CsBi₂Br₇ (P-1)
functional: r2SCAN+rVV10 and r2SCAN
ν of the strongest IR band: 130 cm-1
integrated molar absorption coefficient of the strongest IR band: 262 km/mol
total integrated IR intensity: 1417 km/mol
ω_LO,max: 202 cm-1

Ca2H3Br (P-3m1)
functional: r²SCAN
ν of the strongest IR band: 517 cm-1
integrated molar absorption coefficient of the strongest IR band: 7109 km/mol
total integrated IR intensity: 11089 km/mol
ω_LO,max: 1149 cm-1

La₂O₂(O₂) (C2/m)
functional: r²SCAN
ν of the strongest IR band: 233 cm-1
integrated molar absorption coefficient of the strongest IR band: 1208 km/mol
total integrated IR intensity: 4062 km/mol
ω_LO,max: 537 cm-1

C6H6AgClO4 (Cmcm)
functional: r2SCAN+rVV10 and r2SCAN
ν of the strongest IR band: 1082 cm-1
integrated molar absorption coefficient of the strongest IR band: 805 km/mol
total integrated IR intensity: 3221 km/mol
ω_LO,max: 3198 cm-1

Mg₂NiO₃ (P-3m1)
functional: r2SCAN+U and HSE06
ν of the strongest IR band: 403 cm-1
integrated molar absorption coefficient of the strongest IR band: 2290 km/mol
total integrated IR intensity: 3504 km/mol
ω_LO,max: 701 cm-1

Hf₂Pt₂AlSb (I-42d)
functional: r²SCAN
ν of the strongest IR band: 166 cm-1
integrated molar absorption coefficient of the strongest IR band: 387 km/mol
total integrated IR intensity: 1004 km/mol
ω_LO,max: 292 cm-1

AgCuCrF₆ (C2/c)
functional: r2SCAN+U and HSE06
ν of the strongest IR band: 537 cm-1
integrated molar absorption coefficient of the strongest IR band: 363 km/mol
total integrated IR intensity: 2059 km/mol
ω_LO,max: 619 cm-1

3R-ZrCl2 (R3m)
functional: r2SCAN+rVV10 and r2SCAN
ν of the strongest IR band: 258 cm-1
integrated molar absorption coefficient of the strongest IR band: 88.8 km/mol
total integrated IR intensity: 114 km/mol
ω_LO,max: 351 cm-1

IrSbTe (P213)
functional: r²SCAN
ν of the strongest IR band: 199 cm-1
integrated molar absorption coefficient of the strongest IR band: 495 km/mol
total integrated IR intensity: 685 km/mol
ω_LO,max: 219 cm-1

Ca₂HoTaO₆ (P2₁/c)
functional: r²SCAN
ν of the strongest IR band: 269 cm-1
integrated molar absorption coefficient of the strongest IR band: 1439 km/mol
total integrated IR intensity: 10836 km/mol
ω_LO,max: 718 cm-1

FeGa2S4 (P-3m1)
functional: r2SCAN+rVV10 and PBEsol+U
ν of the strongest IR band: 287 cm-1
integrated molar absorption coefficient of the strongest IR band: 921 km/mol
total integrated IR intensity: 1764 km/mol
ω_LO,max: 421 cm-1

AlGeTe₃ (P-31m)
functional: r2SCAN+rVV10 and r2SCAN
ν of the strongest IR band: 204 cm-1
integrated molar absorption coefficient of the strongest IR band: 1156 km/mol
total integrated IR intensity: 1373 km/mol
ω_LO,max: 301 cm-1

CsYbCl₃ (Pm-3m)
functional: r2SCAN+rVV10 and r2SCAN
ν of the strongest IR band: 251 cm-1
integrated molar absorption coefficient of the strongest IR band: 309 km/mol
total integrated IR intensity: 578 km/mol
ω_LO,max: 274 cm-1

SrCaTiO4 (I4mm)
functional: r²SCAN
ν of the strongest IR band: 41 cm-1
integrated molar absorption coefficient of the strongest IR band: 2292 km/mol
total integrated IR intensity: 10276 km/mol
ω_LO,max: 774 cm-1

Ca₂BiSbO₆ (R3)
functional: r²SCAN
ν of the strongest IR band: 347 cm-1
integrated molar absorption coefficient of the strongest IR band: 2939 km/mol
total integrated IR intensity: 9461 km/mol
ω_LO,max: 662 cm-1

orthorhombic BeSiN₂
functional: r²SCAN
ν of the strongest IR band: 783 cm-1
integrated molar absorption coefficient of the strongest IR band: 728 km/mol
total integrated IR intensity: 4583 km/mol
ω_LO,max: 1105 cm-1

MgGe(PO₄)₂ (C2/m)
functional: r²SCAN
ν of the strongest IR band: 903 cm-1
integrated molar absorption coefficient of the strongest IR band: 2219 km/mol
total integrated IR intensity: 9111 km/mol
ω_LO,max: 1286 cm-1

ZnNiSnO₄ (Imma)
functional: r2SCAN+U and PBEsol+U
ν of the strongest IR band: 406 cm-1
integrated molar absorption coefficient of the strongest IR band: 1278 km/mol
total integrated IR intensity: 3786 km/mol
ω_LO,max: 667 cm-1

SrBi₅O₉ (P1)
functional: r2SCAN+rVV10 and HSE06
ν of the strongest IR band: 549 cm-1
integrated molar absorption coefficient of the strongest IR band: 1486 km/mol
total integrated IR intensity: 13362 km/mol
ω_LO,max: 673 cm-1

SrCaSn₂O₆ (Pmn2₁)
functional: r²SCAN
ν of the strongest IR band: 615 cm-1
integrated molar absorption coefficient of the strongest IR band: 860 km/mol
total integrated IR intensity: 7385 km/mol
ω_LO,max: 741 cm-1

Na₃BN₂ (P2₁/c)
functional: r²SCAN
ν of the strongest IR band: 1668 cm-1
integrated molar absorption coefficient of the strongest IR band: 1070 km/mol
total integrated IR intensity: 2753 km/mol
ω_LO,max: 1730 cm-1

Zn₂SnS₄ (I-42m)
functional: r²SCAN
ν of the strongest IR band: 278 cm-1
integrated molar absorption coefficient of the strongest IR band: 941 km/mol
total integrated IR intensity: 1895 km/mol
ω_LO,max: 375 cm-1

BaBe₂N₂ (I4/mcm)
functional: r²SCAN
ν of the strongest IR band: 879 cm-1
integrated molar absorption coefficient of the strongest IR band: 3176 km/mol
total integrated IR intensity: 5338 km/mol
ω_LO,max: 1036 cm-1

Na₂NiInF₇ (Pnma)
functional: r2SCAN+U and HSE06
ν of the strongest IR band: 427 cm-1
integrated molar absorption coefficient of the strongest IR band: 207 km/mol
total integrated IR intensity: 2058 km/mol
ω_LO,max: 551 cm-1